Calculated properties

YTaSi2 (Pmc21) by revTPSS (remark: doubtful: it includes the strain energy of another functional's geometry) -> energy of formation -0.6 eV/atom